Relaxed structures from a DFT study of an O vacancy near the interface of SiO2 on relaxed Si0.25Ge0.75(001)

They can include metastable forms and reference structures, such as a clean host or a free molecule. Learned potentials proposed many of the starting structures, and made any amorphous part.

A periodic cell (Ge70H4O71Si66), relaxed in HSE06:
211
Lattice="11.2212 0 0 0 11.2212 0 0.0683 0.5976 30.4881" pbc="T T T"
O 10.493 5.578 0.107
O 11.105 0.306 0.366
O 3.547 11.123 0.436
Ge 6.644 1.164 0.482
Ge 1.626 7.417 0.488
O 5.331 9.297 0.489
Si 4.756 4.849 0.71
Si 0.942 1.477 0.792
Si 6.639 6.401 0.757
Si 10.046 10.368 0.824
Si 9.557 4.502 0.883
Si 5.847 8.379 1.745
Si 2.736 0.377 1.81
Ge 5.638 2.939 1.897
Ge 2.873 5.825 1.884
Ge 8.31 0.189 2.028
Ge 0.068 8.645 1.964
Ge 11.015 3.044 2.074
Ge 8.275 5.76 2.345
Ge 4.153 1.608 3.317
Ge 1.425 4.401 3.323
Ge 4.269 7.268 3.3
Ge 7.029 9.823 3.335
Ge 1.561 10.027 3.311
Ge 9.842 7.274 3.43
Ge 9.692 1.6 3.504
Ge 6.977 4.181 3.581
Ge 0.022 0.142 4.739
Ge 5.57 0.093 4.686
Si 2.81 3.008 4.748
Ge 5.549 5.744 4.791
Ge 0.015 5.783 4.778
Si 2.896 8.632 4.753
Si 8.465 8.616 4.833
Si 8.421 2.942 4.981
Ge 1.429 1.594 6.13
Ge 1.464 7.22 6.126
Ge 7.053 7.163 6.143
Ge 6.989 1.486 6.188
Si 4.161 4.359 6.171
Si 9.848 4.379 6.201
Si 4.221 9.977 6.159
Si 9.851 9.982 6.17
Ge 2.843 0.161 7.548
Ge 5.585 2.962 7.55
Ge 5.632 8.595 7.539
Ge 0.027 2.985 7.567
Ge 2.818 5.771 7.565
Ge 8.458 5.766 7.581
Ge 0.026 8.598 7.561
Ge 8.463 11.346 7.58
Ge 4.211 1.577 9.016
Ge 9.849 1.572 8.994
Ge 7.054 4.329 8.984
Ge 1.444 4.354 9.009
Ge 4.231 7.191 8.976
Ge 9.838 7.195 9.011
Ge 7.061 9.946 9.001
Ge 1.461 9.969 9.002
Si 2.857 2.994 10.408
Si 8.483 2.97 10.381
Ge 11.23 5.74 10.409
Ge 5.623 5.751 10.38
Si 2.871 8.582 10.39
Si 8.447 8.587 10.403
Ge 0.037 11.374 10.417
Ge 5.652 11.374 10.405
Si 9.827 9.958 11.748
Ge 1.483 1.601 11.806
Ge 7.105 1.596 11.787
Si 9.838 4.323 11.778
Si 4.231 4.365 11.774
Ge 1.476 7.153 11.763
Ge 7.049 7.174 11.777
Si 4.259 9.951 11.754
Ge 8.454 5.719 13.149
Ge 11.209 8.542 13.094
Ge 0.044 3.008 13.219
Ge 5.685 3.052 13.159
Ge 2.857 5.72 13.216
Ge 5.61 8.568 13.196
Ge 2.933 11.369 13.152
Ge 8.512 11.37 13.188
Ge 1.43 9.939 14.435
Ge 4.377 1.586 14.565
Ge 9.878 1.599 14.646
Ge 9.876 7.08 14.561
Ge 7.122 9.915 14.577
Ge 1.475 4.343 14.73
Ge 7.04 4.448 14.686
Ge 4.176 7.185 14.661
Si 8.559 8.532 15.926
Si 2.924 2.858 16.012
Si 8.477 3.025 16.003
Si 2.694 8.585 15.955
Ge 0.133 11.345 15.954
Ge 5.797 11.361 15.998
Ge 5.629 5.914 16.15
Ge 0.058 5.817 16.156
Ge 3.808 10.374 17.043
Si 2.088 0.872 17.125
Si 10.37 9.504 17.109
Si 7.266 1.544 17.337
Si 4.308 4.274 17.337
Si 0.875 7.817 17.317
Si 7.134 7.393 17.434
Ge 9.951 4.214 17.521
H 10.965 3.154 17.983
O 8.461 0.902 18.297
O 3.305 5.05 18.421
O 7.873 6.334 18.408
O 6.543 8.557 18.448
Si 5.591 2.661 18.513
H 4.013 10.025 18.516
O 9.952 9.948 18.638
O 1.903 0.864 18.783
O 4.42 1.595 18.952
O 1.055 7.68 18.97
Si 8.958 5.52 19.283
Si 9.074 11.083 19.375
O 0.928 5.184 19.642
Si 3.002 1.591 19.724
Si 2.437 4.634 19.72
O 2.409 3.061 19.927
O 6.26 3.193 19.884
O 10.024 6.576 19.921
Si 6.734 9.155 19.942
O 7.795 10.36 20.048
Si 0.412 6.665 20.066
O 10.037 0.599 20.468
O 8.174 4.833 20.53
O 5.314 9.723 20.5
Si 6.734 4.251 20.982
O 7.226 7.976 20.957
O 3.027 5.264 21.059
O 5.599 5.391 21.08
O 3.274 0.959 21.168
O 4.146 7.576 21.377
O 0.85 7.059 21.576
Si 4.265 6.011 21.721
Si 4.61 9.058 21.803
Si 10.644 11.453 21.934
O 1.035 11.432 22.145
O 10.172 9.935 22.183
O 3.3 9.856 22.293
O 6.871 3.453 22.362
Si 2.636 11.343 22.379
Si 7.103 7.948 22.573
O 5.808 8.9 22.922
O 9.994 1.241 23.01
O 6.831 6.459 23.131
Si 0.785 6.859 23.201
O 4.057 5.819 23.311
O 8.487 8.336 23.261
O 11.035 5.585 23.491
Si 9.892 9.059 23.496
O 3.079 0.688 23.821
O 11.177 8.128 23.799
Si 6.581 3.017 23.88
O 5.215 2.188 24.034
O 7.752 1.994 24.303
Si 9.362 1.958 24.311
O 9.864 3.474 24.326
Si 2.936 6.343 24.379
Si 7.088 5.904 24.636
Si 10.087 5.019 24.669
O 6.526 4.386 24.759
O 8.692 5.824 24.846
O 9.637 9.986 24.767
Si 4.065 1.429 24.867
O 2.62 5.084 25.346
O 3.708 7.458 25.305
O 3.166 2.53 25.613
O 6.339 6.96 25.625
O 9.801 1.183 25.663
Si 10.183 10.867 25.969
O 4.704 11.655 25.984
O 10.882 5.14 26.056
O 0.572 10.729 26.094
Si 4.993 7.611 26.307
Si 3.118 3.942 26.367
O 5.096 9.175 26.739
O 4.547 4.261 27.044
Si 4.448 10.597 27.196
O 9.53 10.296 27.337
O 2.846 10.469 27.377
Si 1.357 11.033 27.48
O 2.092 3.842 27.585
Si 10.653 5.084 27.638
O 1.222 1.39 27.745
O 4.811 6.771 27.683
O 9.158 5.611 27.974
O 10.866 3.567 28.201
Si 5.124 5.256 28.172
O 6.696 4.883 28.294
O 0.518 6.096 28.296
Si 1.104 2.862 28.369
O 5.009 11.107 28.648
Si 10.246 9.765 28.686
O 0.58 10.247 28.662
O 10.298 8.17 28.868
Si 7.977 5.489 29.064
Si 0.118 7.09 29.513
O 4.451 5.073 29.63
H 7.409 2.305 29.726
O 7.469 6.887 29.752
O 1.539 2.795 29.915
O 9.449 10.402 29.929
O 8.555 4.517 30.249
Si 5.064 11.32 30.28
H 2.692 9.031 30.421

A periodic cell (Ge140H8O143Si132), relaxed in HSE06:
423
Lattice="11.2212 11.2212 0 -11.2212 11.2212 0 0.0683 0.5976 30.4881" pbc="T T T"
O -0.682 5.578 0.131
O -0.695 16.802 0.081
O -0.094 0.318 0.365
O 3.558 11.122 0.444
O -0.11 11.514 0.366
Ge 1.652 7.418 0.494
O -5.843 9.289 0.463
O 5.343 9.296 0.488
O -7.642 11.103 0.458
Ge -4.557 12.392 0.49
Ge 6.656 12.386 0.49
Ge 1.644 18.642 0.484
Si 4.777 4.838 0.71
Si 4.777 16.053 0.729
Si -4.562 17.622 0.747
Si 0.975 1.478 0.795
Si -4.55 6.38 0.757
Si -1.165 10.352 0.824
Si 10.071 10.379 0.83
Si 0.94 12.69 0.798
Si -1.605 4.495 0.912
Si -1.634 15.731 0.861
Si -5.349 8.371 1.731
Si 5.862 8.378 1.744
Si -8.465 11.591 1.82
Si 2.739 11.598 1.813
Ge 2.893 5.816 1.88
Ge -5.568 14.16 1.909
Ge 5.652 14.152 1.919
Ge 2.881 17.037 1.874
Ge 0.079 8.635 1.965
Ge -2.897 11.407 2.027
Ge 8.327 11.416 2.029
Ge 0.083 19.867 1.963
Ge -0.163 3.037 2.094
Ge -0.2 14.267 2.071
Ge -2.919 5.749 2.348
Ge -2.921 16.982 2.325
Ge 1.45 4.402 3.335
Ge -6.949 7.272 3.282
Ge 4.275 7.272 3.293
Ge -4.176 9.818 3.328
Ge 7.049 9.824 3.329
Ge -9.648 10.023 3.314
Ge 1.567 10.023 3.309
Ge -7.061 12.835 3.322
Ge 4.151 12.831 3.321
Ge 1.431 15.619 3.319
Ge -1.372 7.273 3.436
Ge -1.373 18.499 3.425
Ge -1.519 1.607 3.506
Ge -1.529 12.83 3.5
Ge -4.221 15.413 3.572
Ge 6.996 15.403 3.586
Ge 0.032 0.144 4.738
Ge -5.639 11.315 4.683
Ge 5.579 11.315 4.682
Ge 0.029 11.37 4.731
Si 2.824 3.009 4.763
Ge 0.026 5.783 4.78
Ge 5.564 5.755 4.782
Si -8.319 8.626 4.756
Si -2.753 8.615 4.838
Si 2.898 8.629 4.755
Si 8.47 8.615 4.837
Si 2.811 14.231 4.754
Ge 0.021 17.006 4.773
Ge 5.557 16.976 4.779
Si -2.789 2.941 4.988
Si -2.795 14.166 4.982
Ge 1.433 1.595 6.134
Ge -4.167 7.164 6.146
Ge 1.468 7.223 6.129
Ge 7.057 7.166 6.148
Ge 1.429 12.816 6.132
Ge 1.467 18.442 6.127
Si -1.365 4.38 6.2
Si 4.176 4.37 6.167
Si -6.994 9.98 6.152
Si -1.363 9.989 6.162
Si 4.226 9.979 6.151
Si 9.86 9.986 6.166
Ge -4.229 12.71 6.188
Ge 6.992 12.707 6.188
Si -1.368 15.603 6.197
Si 4.167 15.591 6.161
Ge -5.591 8.599 7.54
Ge 5.63 8.6 7.54
Ge -8.374 11.38 7.55
Ge 2.847 11.382 7.547
Ge 5.585 14.19 7.546
Ge 0.028 2.986 7.571
Ge -2.762 5.764 7.58
Ge 2.825 5.774 7.566
Ge 0.024 8.603 7.561
Ge -2.753 11.348 7.578
Ge 8.468 11.345 7.58
Ge -5.633 14.189 7.552
Ge 0.027 14.208 7.568
Ge -2.76 16.986 7.583
Ge 2.823 16.993 7.566
Ge 0.025 19.821 7.564
Ge -1.379 1.578 8.993
Ge 1.445 4.359 9.005
Ge -6.995 7.197 8.974
Ge -1.39 7.201 9.004
Ge 4.226 7.199 8.975
Ge -4.158 9.949 8.995
Ge 7.061 9.949 8.997
Ge -9.762 9.972 9.003
Ge 1.46 9.973 9
Ge -7.015 12.807 9.012
Ge -1.378 12.8 8.992
Ge 4.207 12.807 9.01
Ge -4.166 15.552 8.987
Ge 1.445 15.577 9.005
Ge 7.053 15.551 8.984
Ge -1.388 18.421 9.011
Si -2.746 2.97 10.389
Ge 0.004 5.747 10.401
Si -2.781 8.589 10.403
Si 2.863 8.586 10.395
Ge -5.57 11.381 10.397
Ge 0.035 11.381 10.413
Ge 5.651 11.384 10.398
Si -8.374 14.218 10.41
Si -2.745 14.19 10.388
Si 2.851 14.217 10.411
Ge -5.605 16.979 10.377
Ge 0.007 16.963 10.405
Ge 5.621 16.98 10.377
Si -2.785 19.81 10.407
Si 2.863 19.803 10.395
Ge 0.032 22.601 10.416
Si -6.966 9.959 11.745
Si -1.398 9.964 11.738
Si 4.252 9.965 11.746
Si -1.405 21.187 11.743
Si -1.389 4.333 11.774
Ge -4.18 7.18 11.778
Ge 1.463 7.157 11.761
Ge -9.753 12.831 11.806
Ge -4.129 12.818 11.79
Ge 1.47 12.83 11.806
Ge 7.096 12.819 11.794
Si -1.387 15.549 11.775
Si -7.001 15.594 11.769
Si 4.229 15.593 11.768
Ge -4.189 18.399 11.778
Ge 1.467 18.373 11.764
Ge -0.018 8.555 13.094
Ge -8.299 11.374 13.143
Ge -2.787 16.937 13.145
Ge -0.03 19.763 13.088
Ge 0.028 3.015 13.223
Ge -2.772 5.729 13.154
Ge 2.837 5.72 13.215
Ge -5.621 8.578 13.194
Ge 5.591 8.579 13.194
Ge -2.717 11.366 13.182
Ge 2.929 11.384 13.151
Ge 8.5 11.369 13.196
Ge 0.032 14.233 13.226
Ge -5.559 14.274 13.159
Ge 5.678 14.285 13.164
Ge 2.852 16.941 13.215
Ge 1.422 9.96 14.431
Ge 1.415 21.166 14.415
Ge -1.374 18.304 14.548
Ge -1.351 7.094 14.559
Ge 4.138 7.207 14.646
Ge -4.106 9.917 14.575
Ge 7.101 9.914 14.582
Ge -6.866 12.81 14.569
Ge -1.362 12.815 14.64
Ge 4.366 12.825 14.57
Ge 9.863 12.826 14.649
Ge 1.459 4.344 14.734
Ge 1.469 15.567 14.727
Ge -4.21 15.671 14.68
Ge 7.031 15.683 14.69
Ge 4.163 18.417 14.652
Si -2.667 8.542 15.93
Si -2.702 19.733 15.934
Si 2.671 19.813 15.933
Ge 0.111 22.553 15.942
Si 2.675 8.613 15.958
Ge -5.442 11.356 15.994
Ge 0.13 11.361 15.955
Ge 5.78 11.371 15.998
Si -8.323 14.073 16.022
Si 2.933 14.11 16.027
Si -2.785 14.225 15.99
Si 8.469 14.261 16.011
Ge 5.574 5.919 16.129
Ge 0.022 17.029 16.132
Ge 0.043 5.828 16.159
Ge 5.618 17.159 16.156
Ge -7.426 10.365 17.034
Si -0.862 9.524 17.112
Ge 3.785 10.405 17.051
Si -9.154 12.068 17.114
Si 2.078 12.135 17.132
Si -0.894 20.721 17.097
Si 0.856 7.835 17.314
Si 7.249 12.78 17.331
Si -6.943 15.495 17.341
Si 0.836 19.04 17.264
Si -4.092 7.406 17.435
Si 7.066 7.375 17.427
Si -3.991 12.761 17.352
Si 4.304 15.535 17.373
Ge -1.278 4.23 17.532
Ge -1.305 15.411 17.482
H -0.261 3.173 17.99
H -0.287 14.369 17.968
O -2.794 12.135 18.321
O 8.447 12.139 18.288
O -3.348 6.353 18.413
O -4.683 8.573 18.444
O -3.48 17.468 18.372
O 3.303 5.043 18.456
O 6.512 8.535 18.464
H -7.224 10.014 18.506
H 3.981 10.053 18.523
Si -5.677 13.878 18.518
Si 5.594 13.908 18.526
O 3.297 16.306 18.457
O -1.276 9.976 18.641
O -1.316 21.163 18.628
O -9.348 12.009 18.772
O 1.882 12.161 18.79
O 4.406 12.855 18.946
O 1.022 18.904 18.914
O 1.045 7.712 18.967
O -6.854 12.821 18.968
Si -2.34 16.7 19.213
Si -2.263 5.545 19.293
Si -2.164 11.096 19.39
Si 9.035 11.085 19.365
O 0.898 16.418 19.644
Si 2.406 4.599 19.726
O 0.929 5.22 19.653
Si -8.288 12.791 19.712
Si 2.997 12.862 19.735
O 2.276 3.023 19.835
Si 2.423 15.908 19.76
O -1.278 17.805 19.754
O -1.196 6.601 19.935
Si -4.495 9.152 19.945
Si 6.68 9.166 19.948
O -5.035 14.436 19.891
O 6.297 14.384 19.904
O 7.731 10.383 20.022
O 2.436 14.336 19.993
Si 0.318 17.899 19.973
Si 0.414 6.699 20.069
O -3.428 10.352 20.069
O -3.047 4.853 20.538
O -5.915 9.715 20.504
O 5.239 9.71 20.48
O -1.208 11.842 20.483
O 10.009 11.816 20.456
O -3.069 16.031 20.504
O -4.012 7.961 20.949
O 7.172 8.025 21.004
Si -4.523 15.494 20.972
Si 6.745 15.467 20.992
O 3.035 5.099 21.109
O 2.983 16.582 21.094
O 5.583 16.583 21.06
O -5.623 16.674 21.063
O 3.978 7.537 21.209
O -8.04 12.208 21.18
O 3.287 12.192 21.158
O -7.023 7.573 21.486
O 0.614 18.353 21.488
O 0.884 7.086 21.572
Si 4.219 6.007 21.67
Si 4.436 9.006 21.705
Si -6.582 9.076 21.841
Si 4.286 17.219 21.761
Si 10.596 11.436 21.928
Si -0.587 11.497 21.949
O 3.142 9.833 22.193
O -0.971 9.955 22.192
O -10.236 11.319 22.151
O 1.022 11.569 22.169
O -1.223 21.184 22.179
O -7.894 9.877 22.306
Si -8.629 11.326 22.387
Si 2.618 11.37 22.361
O -4.396 14.694 22.353
O 6.893 14.7 22.388
Si -4.092 7.964 22.569
Si 6.935 7.984 22.607
O 5.538 8.784 22.897
O -5.353 8.957 22.935
O -1.289 12.463 23.03
O 10.013 12.484 23.005
O -4.362 17.685 23.13
Si 0.46 18.118 23.075
O -4.375 6.491 23.166
Si 0.835 6.877 23.196
O -2.675 8.33 23.194
O 4.085 5.925 23.277
O 4.184 16.924 23.346
O 8.145 8.633 23.41
O -0.323 16.741 23.392
O -0.095 5.577 23.482
Si -1.287 9.059 23.483
Si -1.574 20.375 23.516
O -0.449 19.264 23.739
O -0.007 8.129 23.805
O -8.202 11.91 23.83
O 3.161 11.879 23.795
O 1.9 18.157 23.788
Si -4.69 14.241 23.865
Si 6.628 14.269 23.912
O -6.045 13.389 24.006
O 5.255 13.451 24.08
O -1.314 3.497 24.291
O -3.52 13.226 24.305
Si -1.913 13.162 24.343
O 7.794 13.236 24.327
Si 9.406 13.206 24.315
Si 2.957 6.358 24.376
O -1.383 14.664 24.413
Si 3.187 17.497 24.488
Si -4.168 17.118 24.637
Si -1.053 5.026 24.655
Si -4.031 5.933 24.653
O -4.759 15.61 24.743
Si -1.179 16.226 24.663
O -2.426 5.863 24.804
O -1.587 9.956 24.765
O 9.63 10.102 24.787
O 6.619 15.64 24.796
Si -7.175 12.619 24.861
Si 4.115 12.631 24.868
O -2.573 17.02 24.878
O 2.68 5.05 25.295
O 3.681 7.456 25.352
O 2.76 16.268 25.42
O 3.954 18.615 25.367
O 6.306 6.955 25.623
O -8.036 13.72 25.647
O -4.678 6.991 25.709
O -1.497 12.363 25.685
O 9.885 12.48 25.682
O 3.194 13.693 25.651
Si -1.06 10.84 25.974
Si 10.228 10.934 25.993
O -6.516 11.601 25.953
O 4.762 11.627 25.972
O -0.319 16.424 26.006
O -0.28 5.125 26.057
O 0.556 10.745 26.084
O 0.613 21.967 26.109
Si 4.978 7.605 26.334
Si 3.152 3.933 26.357
Si -6.035 7.596 26.399
Si 3.2 15.098 26.424
O -6.015 9.164 26.83
O 5.091 9.164 26.771
O -6.643 15.477 27.038
O 4.633 15.398 27.098
Si -6.731 10.579 27.207
Si 4.458 10.599 27.198
O -1.692 10.246 27.34
O 2.85 10.506 27.347
O -8.332 10.41 27.383
O 9.571 10.356 27.355
Si -9.807 11.018 27.493
Si 1.352 11.044 27.466
O 2.125 3.855 27.578
Si -0.519 5.056 27.638
O 2.158 15.038 27.626
Si -0.54 16.345 27.592
O 4.816 6.761 27.709
O 1.197 12.616 27.749
O 4.975 17.935 27.74
O -9.896 12.597 27.771
O -2.018 5.573 27.98
O -2.036 16.859 27.952
O -0.327 14.823 28.144
O -0.308 3.534 28.191
Si 5.212 16.402 28.216
Si -6.072 16.464 28.174
O 0.556 6.069 28.313
O -4.494 16.111 28.278
O 0.549 17.345 28.263
Si 1.162 2.855 28.373
Si 1.109 14.091 28.369
O 6.771 15.997 28.356
O 0.593 10.235 28.645
O -6.194 11.146 28.647
Si -0.957 9.737 28.686
O 5.007 11.113 28.653
Si -0.941 21.005 28.691
O 0.62 21.47 28.675
O -0.893 8.144 28.87
O -0.903 19.407 28.853
Si -3.215 16.724 29.044
Si -3.18 5.438 29.09
Si 0.155 7.075 29.519
Si 0.143 18.326 29.49
O 4.484 5.037 29.633
H -3.798 13.542 29.734
H 7.412 13.535 29.732
O 4.493 16.243 29.653
O -3.732 18.115 29.741
O -3.711 6.838 29.758
O 1.577 2.808 29.926
O -1.753 10.376 29.929
O 9.478 10.407 29.937
O 1.51 14.024 29.922
O -2.634 15.748 30.225
O -2.585 4.483 30.276
Si -6.128 11.324 30.283
Si 5.074 11.322 30.285
H 2.718 9.034 30.432
H 2.719 20.254 30.43
